Computed values

formula, case, method, remark, result
clean h-La2O3(0001) surface, "surface O atom (bonded to 3 La, and to Si of the adsorbate; 0.5 Å above the adsorbate-free surface's top heavy atom) beside the adsorbed product of the step SiMe3(NMe2) → SiMe3* + NMe2*, adsorbed at an areal density of 0.83/nm²", r2SCAN+rVV10, the product may have lower forms, length of the shortest oxygen–lanthanum bond 2.61 Å; longest O–La bond length 2.65 Å; surface–adsorbate O–Si bond length 1.65 Å
V_O with 2 added F near the a-Al2O3/a-InGaZnO4 interface, "z = 0.4 Å into amorphous Al2O3, with z = 0 at interface 2", HSE06 hybrid DFT, one site in one model; shallow levels aren't counted; includes a wider rearrangement of the stack, Fermi-level-independent charge state in the band gap of amorphous InGaZnO4 0.00 e